DFT results

We ran r²SCAN, from the optical spectrum on HoNiSn (Pnma) and found that its ω_p,intra is 3.58 eV.

When MgHgO₂ (R3̄m) is calculated with HSEsol (remark: without LO-TO splitting), the highest Γ-point phonon frequency is 717 cm-1.

We ran r2SCAN meta-GGA on Sc₄OsPt₃ (P4/mmm) and found that its volumetric mass density is 11.44 g cm⁻³, its energy relative to competing phases is 16 meV per atom, its cohesive energy (E_coh) is 6.28 eV atom⁻¹ and its density of states at the Fermi level is 0.43 per eV per atom.

We ran r2SCAN meta-GGA on PuIn₂Sb (P4/mmm) and found that its maximum local moment m_max is 5.31 μB, its net magnetization is 0.00 T, its magnitude of the spin polarization at the Fermi level is 0.00 % and its magnetic energy difference ΔE = E_other − E_FM (lowest-energy other order) is -113 meV per magnetic atom.

When Ba₂Nb₂O₇ (P1̄) is calculated with an optimally tuned hybrid with spin-orbit coupling, the computed bandgap is 7.03 eV.

We ran r2SCAN meta-GGA on Pt₂Ge₃ (Pnma) and found that its ΔE_f is -0.41 eV atom⁻¹.

We ran r2SCAN meta-GGA on K₂Ag₂In (Immm) and found that its volume per atom is 31.1 Å³ per atom.

We ran r2SCAN meta-GGA on AuInAl (F-43m) and found that its bulk modulus is 97 GPa.

We ran r2SCAN meta-GGA on the (01-12) surface of V3N2 (R-3c) and found that its surface formation energy is 2.30 J/m2.

When Ti₂VO₅ (C2/c) (gap: HSE06, wavelength: 589, thickness: 30) is calculated with r²SCAN+U with independent particles and HSE06's gap, where absorption reaches 1 per μm (remark: by direct transitions alone, 0.11 eV above the indirect gap), the optical absorption edge taken at α = 1 μm⁻¹ is 1.27 eV.

We ran HSE06 hybrid DFT on wurtzite GaAs and found that its ΔE_f is -0.44 eV atom⁻¹. As measured, GaAs (F-43m) has a formation enthalpy of -71 kJ/mol (298 K).

We ran Boltzmann equation in the hybrid HSE06 on InAlSb₂ (P4̄m2) and found that its relative weight of the Wigner coherence term in κ_lat at 300 K (BTE with the HSE06 hybrid functional) is 0.15 %, its κ_L,max/κ_L,min at 300 K (HSE06, BTE) is 1.28, its HSE06 Boltzmann-transport lattice thermal conductivity κ_l along the poorest-conducting direction at 300 K is 15.25 W m-1 K-1, its mode-averaged relative phonon linewidth ⟨Γ/ω⟩ (HSE06 + BTE, 300 K) is 0.49 %, its HSE06-BTE ⟨κ_l⟩ at 300 K is 18.14 W m-1 K-1 and its average lattice thermal conductivity at 300 K for a grain size of 20 nm (HSE06) is 2.98 W m-1 K-1.

When cinnabar (HgS) is calculated with r²SCAN's bands fitted to HSE06's (with spin-orbit coupling), the E_CBM − E_VBM of the bands used (HSE06+SOC) is 2.11 eV.

When Cu₂GeTe₂S (Imm2) is calculated with r²SCAN+rVV10, the net magnetization is 0.00 Bohr magnetons per atom.

When ZrSi₂O₆ (C2/c) is calculated with r²SCANh, the computed bandgap is 6.58 eV.

We ran DD-RSH-CAM with spin-orbit coupling on CuMg₂GaSe₄ (I4̄) and found that its computed bandgap is 2.94 eV.

We ran r²SCAN+U on beta-VO(SO₄) (Pnma) and found that its maximum local moment m_max is 0.74 μB, its net magnetization is 0.00 T and its magnetic energy difference ΔE = E_other − E_FM (lowest-energy other order) is -3 meV per magnetic atom.

We ran r2SCAN meta-GGA on NaNi3O6 (C2/m) and found that its computed bandgap is 0.64 eV.

We ran r2SCAN meta-GGA on BaAgZn(112̄2) (P6̄m2) and found that its surface formation energy is 0.56 J/m2.

We ran r2SCAN meta-GGA on Cu₃TaSe₃S (R3m) and found that its LTC in the direction of easiest heat flow at 300 K from the phonon Boltzmann equation at the r2SCAN level is 5.26 W m-1 K-1.

When V₅Ru₂Os(114) (I4/mmm) is calculated with r²SCAN+rVV10, the surface formation energy is 3.35 J/m2.

We ran G0W0@r²SCAN (with r²SCAN's spin-orbit coupling added) on defect chalcopyrite CdAl₂Te₄ and found that its computed E_g^dir (G0W0+SOC) is 2.74 eV and its computed difference between the direct and fundamental band gaps (G0W0+SOC) is 0.00 eV.

When Sr3SbBr3 (Pm-3m) is calculated with AMSET without the carriers' screening of phonons (r²SCAN's bands fitted to HSE06's, with spin-orbit coupling), the ratio of POP to total scattering rate for holes in the pristine crystal at T = 600 K is 99 %, the thermoelectric power factor (PF) anisotropy ratio, best/worst axis, with hole doping optimized for the best axis (AMSET, T = 600 K) is 1.0, the maximum p-type power factor along the best axis at 600 K from AMSET is 2.9 μW/(cm K²), the AMSET electrical conductivity at 600 K for a hole concentration of 10¹⁹ cm⁻³ is 14 S/cm and the μ_h (p = 10¹⁹ cm⁻³, 600 K, AMSET) is 9 cm2/V·s.

When Ba₂VO₄ (P2₁/c) is calculated with r²SCAN+U, the volume per atom is 17.3 Å³ per atom.

When Zn₄TeSe₃ (R3m) is calculated with HSEsol, the computed minimum direct energy gap is 1.40 eV, the computed band gap with SOC is 1.10 eV, the volumetric mass density is 5.48 g cm⁻³ and the energy relative to competing phases is 22 meV per atom.

We ran r2SCAN meta-GGA on Ca₇LaN₃ (P3m1) and found that its electron-phonon resistivity at 300 K along the direction of highest conductivity is 14.38 μΩ cm.

We ran AMSET without the carriers' screening of phonons (r²SCAN's bands fitted to HSE06's, with spin-orbit coupling) on LiSbTeO₆ (P3̄1c) and found that its μ_e (AMSET, 600 K) is 11 cm2/V·s, its peak n-type thermoelectric power factor S²σ at 600 K from AMSET is 1.5 μW/(cm K²), its S (AMSET, n_e = 10¹⁹ cm⁻³, T = 600 K) is -257 μV/K, its peak dimensionless figure of merit for electron carriers at 600 K with an assumed phonon thermal conductivity κ_ph is 0.08, its AMSET electron mobility along the second-best axis at 600 K is 12 cm2/V·s and its Fröhlich scattering rate for electrons in the pristine material at 600 K is 356.5 per ps.

We ran r²SCAN's bands fitted to HSE06's (with spin-orbit coupling) on K₃Cd₂SbO₆ (C2/m) (temperature: 300, bands: hse06, carriers: electrons, doping: 19) and found that its E_CBM − E_VBM of the bands used (HSE06+SOC) is 3.32 eV.

When TiSn₂O₆ (P4₂/mnm) is calculated with HSE06 hybrid DFT, the volume per atom is 11.4 Å³ per atom.

We ran r2SCAN meta-GGA on Ni₅Pt₄ (I4/mmm) and found that its volume per atom is 12.9 Å³ per atom.

When RbCu₂TaSe₄ (Ama2) is calculated with DD-r²SCANH with spin-orbit coupling, the computed bandgap is 3.03 eV.

We ran r2SCAN meta-GGA on Ca₄HfN₄(011) (P1̄) and found that its surface formation energy is 1.17 J/m2.